Calculated properties

## porous organosilicate glass (SiCOH) with a CH3:Si ratio of 2:3 (Si27C18O45H54 model), reaction Si-O + HF → Si-F + H-O of one molecule with one Si-O bond, at one 1.62 Å bond picked as typical, with the attacked Si bonded to 3 O and 1 C, and the leaving O to 2 Si at an angle of 141° to the bond, at the transition state
r2SCAN+rVV10 results
remark: the glass is a bond-switching model
imaginary wavenumber with the rest of the glass held still: 261 cm-1
distance from the attacked Si to the leaving O: 1.80 Å
distance from the attacked Si to the molecule's F: 1.95 Å
distance from the molecule's F to the transferred H: 1.30 Å
distance from the leaving O to the transferred H: 1.09 Å

## gas-phase dissociative electron attachment e⁻ + SnCl4(PMe3) → SnCl3(PMe3)⁻ + Cl
PBE0-D3(BJ)//ωB97X-D3(BJ) results
remark: not checked against measurements
thermochemical threshold energy at 0 K: 0.12 eV